{"compound": "surface step NH3* + F* → NH2* + HF* on an Rh(111) slab carrying 11.9 preadsorbed F atoms per nm²", "system": "supercell area of 1.01 nm²", "method": "optB88-vdW//rev-vdW-DF2", "remark": "the same calculation in rev-vdW-DF2 missed its lab check on clean surfaces' barriers; the barrier may be too high, as the path starts above the reactants' lowest state; the saddle has no imaginary mode on a rigid slab", "activation barrier from the separately adsorbed reactants [eV]": 1.51}
{"compound": "reaction Ir(EtCp)(cod)* + H* → Ir(cod)* + EtCpH* on Ir(100)", "system": "EtCpH: 1-ethylcyclopentadiene, cod: 1,5-cyclooctadiene", "method": "rev-vdW-DF2", "remark": "this method missed its lab check; the path may rise further; only an estimate, as no saddle converged", "activation barrier from the separately adsorbed reactants [eV]": 0.41}
{"compound": "reaction Ru(C2H5)Cp(CO)2* + O* → Ru(C2H5)(CO)2* + cyclo[CH(O)CHCHCHCH]* on Ru(10-15) precovered with 5.9 O per nm²", "system": "supercell area of 1.69 nm²", "method": "r2SCAN+rVV10//rev-vdW-DF2", "remark": "the same calculation in rev-vdW-DF2 missed its lab check on clean surfaces' barriers; the layer rearranges into a higher form than its reference, and a lower one may exist; the barrier may be far too high, as the path may not begin at the reactant's lowest pose; the search may have missed a lower arrangement of the layer; a lower path, on which other bonds change too, may exist; the barrier may be too low, as DFT didn't follow the whole path; a lower path may have been missed; DFT didn't follow the whole path", "activation barrier from the separately adsorbed reactants [eV]": 2.69}